Computed values

Compound, Space group, Method, θD from elastic constants [K]
orthorhombic HgZnSeTe, "Pmn21, orthorhombic", DFT-PBEsol, 181.0
monoclinic Au3Ag2Zn2, "C2/m, monoclinic", DFT-PBEsol, 198.7
orthorhombic Ba4ZnCuH12, "Cmmm, orthorhombic", MACE-MPA-0 (machine-learned potential), 311.8
rhombohedral cesium dibromoiodate(I), "R-3m, rhombohedral", DFT-PBEsol, 106.2
orthorhombic WMo2Ge4Si2, "Fmm2, orthorhombic", DFT-PBEsol, 565.9
cubic Al4As3P, "Pm-3m, cubic", DFT-PBEsol, 351.1
cubic Ti3Ru, "Fm-3m, cubic", DFT-PBEsol, 347.1
monoclinic PdAu2Sn2Sb2, "C2/m, monoclinic", DFT-PBEsol, 198.3
monoclinic Ni2AlP, "P21/c, monoclinic", DFT-PBEsol, 509.1
orthorhombic Fe3PtNi4, "Cmmm, orthorhombic", MACE-MPA-0 (machine-learned potential), 411.8
monoclinic BaYLiSe3, "P21/m, monoclinic", DFT-PBEsol, 255.1
monoclinic Ag7AuGe2Sb, "Cm, monoclinic", PET-OMAD-S (machine-learned potential), 175.0
cubic Nb4CoIr3Pb4, "P-43m, cubic", DFT (r2SCAN), 268.1
orthorhombic Ca3MgS3O, "Amm2, orthorhombic", DFT (r2SCAN), 460.6
orthorhombic AuCu2Zn, "F222, orthorhombic", DFT (r2SCAN), 253.3
hexagonal SrCuP, "P-6m2, hexagonal", DFT-PBEsol, 379.0